Simulation summary

At the r²SCAN-D4/SMD//B3LYP-D4 with no outer waters and a literature proton hydration energy level, the reaction [ReO₂(O₂)(OH)(H₂O)](aq) ⇌ [ReO₃(O₂)]⁻(aq) + H₂O + H⁺(aq) (ligand, in any protonation state: peroxide) (remark: the same calculation in ωB97M-V/SMD missed its lab check; the method's mean absolute error on like measurements is 4.0 log units) shows a pK_a at 25 °C of -7.6.
According to PBE0-D3(BJ)/SMD//B3LYP-D4 with 12 explicit outer waters, the conversion of aqueous [Ga(C₂HO₄)(H₂O)₅]²⁺ to [Ga(C₂O₄)(H₂O)₄]⁺ and H⁺ accompanied by loss of one H₂O (ligand, in any protonation state: oxalate) (remark: the same calculation in ωB97M-V/SMD missed its lab check; the method's mean absolute error on like measurements is 2.2 log units) has a pK_a at 25 °C of -5.8.
According to PBE0-D3(BJ)/SMD//B3LYP-D4 with 12 explicit outer waters, the aqueous equilibrium [Cu(C3H2O4)(H2O)2]⁻ ⇌ [Cu(C3H2O4)(OH)]²⁻ + H2O + H⁺ (ligand, in any protonation state: malonate) (remark: the same calculation in ωB97M-V/SMD missed its lab check; the method's mean absolute error on like measurements is 2.2 log units) has a pK_a at 25 °C of 8.5.
At the DLPNO-CCSD(T)/CBS//B3LYP-D4 plus ωB97M-V/SMD solvation with no outer waters and a literature proton hydration energy level, the formation of the [MoO₃(C₂H₄NO₂)(C₂H₅NO₂)]⁻ anion by H⁺ release from aqueous [MoO₂(C₂H₄NO₂)(C₂H₅NO₂)(OH)] (ligand, in any protonation state: glycinate) (remark: the same calculation in ωB97M-V/SMD missed its lab check; the method's mean absolute error on like measurements is 4.4 log units) shows a pK_a at 25 °C of 7.6.
At the ωB97M-V/SMD//B3LYP-D4 with 12 explicit outer waters plus a DLPNO-CCSD(T) correction found without them level, the loss of H⁺ and 2 H₂O from [VO(H₃SiO₄)(OH)(H₂O)₃]⁺ in water to give [VO(H₃SiO₄)(OH)₂] (ligand, in any protonation state: silicate) (remark: the same calculation in ωB97M-V/SMD missed its lab check; the method's mean absolute error on like measurements is 1.9 log units) shows a pK_a at 25 °C of -3.0.
According to r²SCAN-D4/SMD//B3LYP-D4 with no outer waters and a literature proton hydration energy, the formation of the [Co(OH)₄(H₂O)₂]⁻ anion by H⁺ release from aqueous [Co(OH)₃(H₂O)₃] (remark: the same calculation in ωB97M-V/SMD missed its lab check; the method's mean absolute error on like measurements is 4.0 log units) has a pK_a at 25 °C of 12.3.
According to ωB97M-V/SMD//B3LYP-D4 with 12 explicit outer waters, the formation of the [BF(OH)₃]⁻ anion by H⁺ release from aqueous [BF(OH)₂(H₂O)] (remark: this method missed its lab check; the method's mean absolute error on like measurements is 1.6 log units) has a pK_a at 25 °C of 3.3 and a ΔG°_rxn(25 °C) of 18.9 kJ/mol.
At the r²SCAN-D4/SMD//B3LYP-D4 with 12 explicit outer waters level, the formation of the [Cu(C₆H₄O₂)(OH)(H₂O)]⁻ anion by H⁺ release from aqueous [Cu(C₆H₄O₂)(H₂O)₂] (ligand, in any protonation state: catecholate) (remark: the same calculation in ωB97M-V/SMD missed its lab check; the method's mean absolute error on like measurements is 2.6 log units; a ligand is largely a radical, so the oxidation state is only formal) shows a pK_a at 25 °C of 1.3.
At the LC-ωPBE-D3(BJ)/SMD//B3LYP-D4 with no outer waters and a literature proton hydration energy level, the ionization of HCO₃⁻ to its conjugate base CO₃²⁻ and H⁺ in aqueous solution (ligand, in any protonation state: carbonate) (remark: the same calculation in ωB97M-V/SMD missed its lab check; the method's mean absolute error on like measurements is 3.8 log units) shows a pK_a at 25 °C of 20.0.
According to r²SCAN-D4/SMD//B3LYP-D4 with no outer waters and a literature proton hydration energy, the aqueous equilibrium [CrF3(H2O)3] ⇌ [CrF3(OH)(H2O)2]⁻ + H⁺ (remark: the same calculation in ωB97M-V/SMD missed its lab check; the method's mean absolute error on like measurements is 4.0 log units; a structure keeps a stray imaginary mode) has a pK_a at 25 °C of 7.9.
At the r²SCAN-D4/SMD//B3LYP-D4 with no outer waters and a literature proton hydration energy level, the solution-phase equilibrium [Cu(C₂H₃O₂)(H₂O)₅]⁺ ⇄ [Cu(C₂H₃O₂)(OH)(H₂O)₃] + H⁺ + H₂O (solvent: water) (ligand, in any protonation state: acetate) (remark: the same calculation in ωB97M-V/SMD missed its lab check; the method's mean absolute error on like measurements is 4.0 log units) shows a pK_a at 25 °C of 6.4.
At the ωB97M-V/SMD//B3LYP-D4 with 12 explicit outer waters plus a DLPNO-CCSD(T) correction found without them level, the formation of [SeO₃]²⁻(aq) and H⁺(aq) from [SeO₂(OH)]⁻(aq) (remark: the same calculation in ωB97M-V/SMD missed its lab check; the method's mean absolute error on like measurements is 1.9 log units) shows a pK_a at 25 °C of 9.2.
According to PBE0-D3(BJ)/SMD//B3LYP-D4 with no outer waters and a literature proton hydration energy, the aqueous equilibrium [InCl(H2O)5]²⁺ ⇌ [InCl(OH)(H2O)4]⁺ + H⁺ (remark: the same calculation in ωB97M-V/SMD missed its lab check; the method's mean absolute error on like measurements is 4.1 log units) has a pK_a at 25 °C of 2.8.
According to LC-ωPBE-D3(BJ)/SMD//B3LYP-D4 with no outer waters and a literature proton hydration energy, the formation of [Si(C₆H₅O₇)(OH)₃]²⁻(aq) and H⁺(aq) from [Si(C₆H₆O₇)(OH)₃]⁻(aq) (ligand, in any protonation state: citrate) (remark: the same calculation in ωB97M-V/SMD missed its lab check; the method's mean absolute error on like measurements is 4.1 log units) has a pK_a at 25 °C of 7.8.
According to LC-ωPBE-D3(BJ)/SMD//B3LYP-D4 with no outer waters and a literature proton hydration energy, the formation of the [Pd(OH)₃(H₂O)]⁻ anion by H⁺ release from aqueous [Pd(OH)₂(H₂O)₂] (remark: the same calculation in ωB97M-V/SMD missed its lab check; the method's mean absolute error on like measurements is 4.1 log units) has a pK_a at 25 °C of 11.6.
According to PBE0-D3(BJ)/SMD//B3LYP-D4 with 12 explicit outer waters, the aqueous equilibrium [PdCl2(H2O)2] ⇌ [PdCl2(OH)(H2O)]⁻ + H⁺ (remark: the same calculation in ωB97M-V/SMD missed its lab check; the method's mean absolute error on like measurements is 2.2 log units) has a pK_a at 25 °C of 4.7.